Simulation summary

r²SCAN predicts that an In atom (neighbours O at 2.07, 2.12 and 2.20 Å; H at 1.91 Å; nearest metal Zn at 2.66 Å; 1.9 Å from the defect) with the most spin in its sphere at an O vacancy holding one H (charge 0; as H on metal; the missing O was bonded to 2 In and 1 Zn; nearest metals Zn at 1.9 Å, In at 1.9 Å, In at 2.9 Å, In at 2.9 Å and Ga at 3.2 Å) in a-InGaZnO (In:Ga:Zn = 4:2:3) (remark: a learned potential made the glass; this form is never the stable one in HSE06) has a s contribution to the local spin moment in the PAW sphere of 0.088 electrons, a l = 1 projected spin population in the atom's PAW augmentation sphere of 0.084 electrons and a spin-up minus spin-down d occupation in the atom's PAW sphere of 0.010 electrons. LAK on r2SCAN geometries predicts that an In atom (neighbours O at 2.09, 2.14, 2.14 and 2.14 Å; nearest metal Ga at 3.13 Å; 1.73 Å from the defect) with the most spin in its sphere at an O vacancy with one H 3.7 Å away (charge 0; as H on metal; the missing O was bonded to 1 In and 2 Ga; the metals nearest to the vacant site are In at 1.7 Å, Ga at 1.8 Å, In at 2.7 Å, Ga at 2.8 Å and Ga at 3.2 Å) in a-InGaZnO (In:Ga:Zn = 1:2:1) (remark: a learned potential made the glass; it may ionize in a larger cell; this form is never the stable one in HSE06) has a s contribution to the local spin moment in the PAW sphere of 0.076 electrons, a l = 1 projected spin population in the atom's PAW augmentation sphere of 0.058 electrons and a spin-up minus spin-down d occupation in the atom's PAW sphere of 0.007 electrons. LAK on r2SCAN geometries predicts that an In atom (neighbours O at 2.04, 2.07, 2.08 and 2.08 Å; nearest metal Ga at 3.37 Å; 4.01 Å from the defect) at an O vacancy with one H 2.2 Å away (charge 0; as H on metal; the missing O was bonded to 3 Ga; the metals nearest to the vacant site are Ga at 1.6 Å, Ga at 1.7 Å, Ga at 2.4 Å, Ga at 3.7 Å and Ga at 3.7 Å) in amorphous In-Ga-Zn oxide (In:Ga:Zn = 1:4:1) (remark: a learned potential made the glass; this form is never the stable one in HSE06) has a s contribution to the local spin moment in the PAW sphere of 0.000 electrons, a l = 1 projected spin population in the atom's PAW augmentation sphere of 0.000 electrons and a spin-up minus spin-down d occupation in the atom's PAW sphere of 0.000 electrons. r²SCAN predicts that a Ga atom (neighbours O at 1.84, 1.89 and 2.14 Å; H at 1.80 Å; nearest metal Zn at 2.70 Å; 1.8 Å from the defect) with the most spin in its sphere at an O vacancy holding one H (charge 0; as H on metal; the missing O was bonded to 2 Ga and 1 Zn; nearest metals Ga at 1.8 Å, Zn at 2.0 Å, Ga at 2.4 Å, Ga at 2.6 Å and Zn at 3.2 Å) in amorphous ternary oxide containing gallium and zinc in a mole ratio of 2 to 1 (remark: a learned potential made the glass; it may ionize in a larger cell; this form is never the stable one in HSE06) has a s contribution to the local spin moment in the PAW sphere of 0.119 electrons, a l = 1 projected spin population in the atom's PAW augmentation sphere of 0.095 electrons and a spin-up minus spin-down d occupation in the atom's PAW sphere of 0.006 electrons. HSE06 on r2SCAN geometries gives a Ga atom (neighbours O at 1.86, 1.91, 2.02 and 2.07 Å; nearest metal Ga at 2.82 Å; 1.81 Å from the defect) with the most spin in its sphere at an O vacancy with one H 3.3 Å away (charge 0; as H on metal; the missing O was bonded to 3 Ga; the metals nearest to the vacant site are Ga at 1.4 Å, Ga at 1.8 Å, Ga at 2.2 Å, Ga at 3.2 Å and Ga at 3.6 Å) in amorphous ternary oxide containing indium and gallium in a mole ratio of 1 to 5 (remark: a learned potential made the glass; this form is never the stable one in HSE06) a s contribution to the local spin moment in the PAW sphere of 0.095 electrons, a l = 1 projected spin population in the atom's PAW augmentation sphere of 0.098 electrons and a spin-up minus spin-down d occupation in the atom's PAW sphere of 0.014 electrons. LAK on r2SCAN geometries predicts that an In atom (neighbours O at 2.05, 2.10, 2.12, 2.19 and 2.28 Å; nearest metal Ga at 3.05 Å; 2.29 Å from the defect) at an O vacancy with one H 3.7 Å away (charge 0; as H on metal; the missing O was bonded to 3 Ga; the metals nearest to the vacant site are Ga at 1.7 Å, In at 2.2 Å, In at 2.3 Å, In at 3.0 Å and Ga at 3.4 Å) in amorphous ternary oxide containing indium and gallium in a mole ratio of 1 to 2 (remark: a learned potential made the glass; this form is never the stable one in HSE06) has a s contribution to the local spin moment in the PAW sphere of 0.005 electrons, a l = 1 projected spin population in the atom's PAW augmentation sphere of 0.004 electrons and a spin-up minus spin-down d occupation in the atom's PAW sphere of 0.005 electrons. r²SCAN gives an O atom (neighbours Ga at 1.89 Å (which has 4 O), Zn at 1.93 Å (4 O), In at 2.02 Å (4 O); 3.0 Å from the defect) at an O vacancy with one H 4.1 Å away (charge 0; as H on metal; the missing O was bonded to 2 In, 1 Ga and 1 Zn; the metals nearest to the vacant site are In at 1.9 Å, In at 2.1 Å, Zn at 2.2 Å, Ga at 3.3 Å and Ga at 3.4 Å) in amorphous InGaZnO4 (remark: a learned potential made the glass; it may ionize in a larger cell; this form is never the stable one in HSE06) a s contribution to the local spin moment in the PAW sphere of 0.004 electrons and a l = 1 projected spin population in the atom's PAW augmentation sphere of 0.053 electrons. r²SCAN predicts that an H atom (neighbours Zn at 1.75 Å (which has 2 O), Zn at 1.87 Å (3 O); nearest O at 2.94 and 3.02 Å) at an O vacancy holding one H (charge 0; as H on metal; the missing O was bonded to 1 In and 3 Zn; nearest metals Zn at 1.7 Å, Zn at 2.0 Å, Zn at 2.2 Å, In at 2.7 Å and Zn at 3.2 Å) in amorphous In-Zn oxide (In:Zn = 1:5) (remark: a learned potential made the glass) has a s contribution to the local spin moment in the PAW sphere of 0.033 electrons. LAK on r2SCAN geometries gives an O atom (neighbours Zn at 1.99 Å (which has 5 O), In at 2.15 Å (6 O), In at 2.16 Å (5 O); 3.19 Å from the defect) at an O vacancy with one H 3.6 Å away (charge 0; as H on metal; the missing O was bonded to 1 In, 1 Ga and 2 Zn; the metals nearest to the vacant site are In at 2.0 Å, In at 2.0 Å, Zn at 2.1 Å, Ga at 2.6 Å and Zn at 3.3 Å) in amorphous In-Ga-Zn oxide (In:Ga:Zn = 1:1:2) (remark: a learned potential made the glass; it may ionize in a larger cell; this form is never the stable one in HSE06) a s contribution to the local spin moment in the PAW sphere of 0.005 electrons and a l = 1 projected spin population in the atom's PAW augmentation sphere of 0.040 electrons. HSE06 on r2SCAN geometries gives an H atom (neighbours Ga at 1.61 Å (which has 3 O), In at 2.07 Å (4 O); nearest O at 2.46 and 2.53 Å) at an O vacancy holding one H (charge 0; as H on metal; the missing O was bonded to 2 In and 2 Ga; nearest metals In at 1.8 Å, Ga at 2.1 Å, In at 2.5 Å, Ga at 2.9 Å and In at 3.0 Å) in amorphous ternary oxide containing indium and gallium in a mole ratio of 2 to 1 (remark: a learned potential made the glass; it may ionize in a larger cell; this form is never the stable one in HSE06) a s contribution to the local spin moment in the PAW sphere of 0.026 electrons. LAK on r2SCAN geometries predicts that an In atom (neighbours O at 2.10, 2.15, 2.16, 2.19 and 2.20 Å; nearest metal Zn at 2.99 Å; 2.3 Å from the defect) at an O vacancy with one H 3.5 Å away (charge 0; as H on metal; the missing O was bonded to 3 In; the metals nearest to the vacant site are In at 2.0 Å, In at 2.3 Å, In at 2.5 Å, In at 2.8 Å and Zn at 3.4 Å) in a-InGaZnO (In:Ga:Zn = 5:1:6) (remark: a learned potential made the glass; it may ionize in a larger cell; this form is never the stable one in HSE06) has a s contribution to the local spin moment in the PAW sphere of 0.002 electrons, a l = 1 projected spin population in the atom's PAW augmentation sphere of 0.002 electrons and a spin-up minus spin-down d occupation in the atom's PAW sphere of 0.005 electrons. r²SCAN gives an In atom (neighbours O at 2.06, 2.09, 2.10, 2.12 and 2.18 Å; nearest metal In at 3.19 Å; 2.17 Å from the defect) at an O vacancy with one H 2.9 Å away (charge 0; as H on metal; the missing O was bonded to 2 In, 1 Ga and 1 Zn; the metals nearest to the vacant site are Ga at 1.6 Å, In at 2.2 Å, In at 2.3 Å, Zn at 2.4 Å and Ga at 3.2 Å) in a-InGaZnO (In:Ga:Zn = 3:1:1) (remark: a learned potential made the glass; the structure isn't a minimum in HSE06; it may ionize in a larger cell; this form is never the stable one in HSE06) a s contribution to the local spin moment in the PAW sphere of 0.002 electrons, a l = 1 projected spin population in the atom's PAW augmentation sphere of 0.001 electrons and a spin-up minus spin-down d occupation in the atom's PAW sphere of 0.004 electrons. r²SCAN predicts that a Ga atom (neighbours O at 1.85, 1.89, 2.04 and 2.12 Å; H at 1.68 Å; nearest metal Zn at 2.92 Å; 1.68 Å from the defect) at an O vacancy holding one H (charge 0; as H on metal; the missing O was bonded to 1 Ga and 3 Zn; nearest metals Ga at 2.0 Å, Zn at 2.0 Å, Zn at 2.5 Å, Zn at 2.5 Å and Zn at 2.8 Å) in amorphous ternary oxide containing gallium and zinc in a mole ratio of 1 to 2 (remark: a learned potential made the glass; this form is never the stable one in HSE06) has a s contribution to the local spin moment in the PAW sphere of 0.002 electrons, a l = 1 projected spin population in the atom's PAW augmentation sphere of 0.004 electrons and a spin-up minus spin-down d occupation in the atom's PAW sphere of 0.002 electrons. r²SCAN predicts that an O atom (neighbours Zn at 1.85 Å (which has 3 O), In at 2.06 Å (4 O), In at 2.10 Å (6 O); 3.24 Å from the defect) at an O vacancy with one H 6.0 Å away (charge 0; as H on metal; the missing O was bonded to 1 In and 2 Ga; the metals nearest to the vacant site are In at 2.0 Å, Zn at 2.2 Å, Ga at 2.5 Å, Ga at 3.0 Å and In at 3.1 Å) in amorphous In-Ga-Zn oxide (In:Ga:Zn = 2:3:1) (remark: a learned potential made the glass; this form is never the stable one in HSE06) has a s contribution to the local spin moment in the PAW sphere of 0.007 electrons and a l = 1 projected spin population in the atom's PAW augmentation sphere of 0.050 electrons. LAK on r2SCAN geometries gives an In atom (neighbours O at 2.10, 2.15, 2.20, 2.25 and 2.63 Å; H at 1.98 Å; nearest metal Zn at 3.07 Å; 1.98 Å from the defect) at an O vacancy holding one H (charge 0; as H on metal; the missing O was bonded to 4 In; nearest metals In at 1.9 Å, In at 2.0 Å, In at 2.5 Å, In at 2.9 Å and In at 4.1 Å) in a-InGaZnO (In:Ga:Zn = 10:1:1) (remark: a learned potential made the glass; it may ionize in a larger cell; this form is never the stable one in HSE06) a s contribution to the local spin moment in the PAW sphere of 0.020 electrons, a l = 1 projected spin population in the atom's PAW augmentation sphere of 0.019 electrons and a spin-up minus spin-down d occupation in the atom's PAW sphere of 0.009 electrons. LAK on r2SCAN geometries predicts that a Zn atom (neighbours O at 1.92, 2.00, 2.01 and 2.05 Å; nearest metal Ga at 2.99 Å; 2.05 Å from the defect) at an O vacancy with one H 3.4 Å away (charge 0; as H on metal; the missing O was bonded to 1 Ga and 3 Zn; the metals nearest to the vacant site are Zn at 1.7 Å, Ga at 1.8 Å, Zn at 2.0 Å, In at 3.2 Å and Ga at 3.5 Å) in a-InGaZnO (In:Ga:Zn = 3:2:1) (remark: a learned potential made the glass; this form is never the stable one in HSE06) has a s contribution to the local spin moment in the PAW sphere of -0.003 electrons, a l = 1 projected spin population in the atom's PAW augmentation sphere of -0.002 electrons and a spin-up minus spin-down d occupation in the atom's PAW sphere of 0.006 electrons. LAK on r2SCAN geometries predicts that a Zn atom (neighbours O at 1.92, 1.98, 1.99 and 1.99 Å; nearest metal Zn at 2.97 Å; 4.12 Å from the defect) at an O vacancy holding one H (charge 0; as H on metal; the missing O was bonded to 2 Ga and 1 Zn; nearest metals Ga at 1.9 Å, Ga at 2.0 Å, Zn at 3.4 Å, Ga at 3.7 Å and Ga at 3.7 Å) in amorphous Ga-Zn oxide (Ga:Zn = 1:1) (remark: a learned potential made the glass; this form is never the stable one in HSE06) has a s contribution to the local spin moment in the PAW sphere of 0.002 electrons, a l = 1 projected spin population in the atom's PAW augmentation sphere of 0.001 electrons and a spin-up minus spin-down d occupation in the atom's PAW sphere of 0.000 electrons. HSE06 on r2SCAN geometries gives an O atom (neighbours Ga at 1.86 Å (which has 5 O), Ga at 1.86 Å (3 O), Zn at 1.99 Å (5 O); 3.25 Å from the defect) at an O vacancy (charge +1; the missing O was bonded to 3 Ga; nearest metals Ga at 1.9 Å, Ga at 2.1 Å, Ga at 2.9 Å, Ga at 3.0 Å and Zn at 3.5 Å) in amorphous ternary oxide containing gallium and zinc in a mole ratio of 5 to 1 (remark: a learned potential made the glass; this form is never the stable one in HSE06) a s contribution to the local spin moment in the PAW sphere of 0.004 electrons and a l = 1 projected spin population in the atom's PAW augmentation sphere of 0.039 electrons. HSE06 on r2SCAN geometries gives an In atom (neighbours O at 2.02, 2.08, 2.20 and 2.24 Å; H at 2.28 Å; nearest metal In at 3.03 Å; 2.13 Å from the defect) at an O vacancy holding one H (charge 0; as H on metal; the missing O was bonded to 3 In and 1 Zn; nearest metals In at 2.0 Å, In at 2.1 Å, In at 2.4 Å, Zn at 2.5 Å and Zn at 3.5 Å) in a-InGaZnO (In:Ga:Zn = 2:1:1) (remark: a learned potential made the glass; it may ionize in a larger cell; this form is never the stable one in HSE06) a s contribution to the local spin moment in the PAW sphere of 0.037 electrons, a l = 1 projected spin population in the atom's PAW augmentation sphere of 0.030 electrons and a spin-up minus spin-down d occupation in the atom's PAW sphere of 0.009 electrons. LAK on r2SCAN geometries gives an O atom (neighbours Ga at 1.91 Å (which has 3 O), Zn at 1.93 Å (4 O), Zn at 2.00 Å (4 O), Zn at 2.00 Å (4 O); 3.81 Å from the defect) at an O vacancy holding one H (charge 0; as H on metal; the missing O was bonded to 1 In, 1 Ga and 1 Zn; nearest metals Ga at 2.1 Å, Zn at 2.2 Å, In at 2.2 Å, Zn at 3.3 Å and Zn at 3.5 Å) in a-InGaZnO (In:Ga:Zn = 1:3:6) (remark: a learned potential made the glass; it may ionize in a larger cell; this form is never the stable one in HSE06) a s contribution to the local spin moment in the PAW sphere of 0.008 electrons and a l = 1 projected spin population in the atom's PAW augmentation sphere of 0.048 electrons.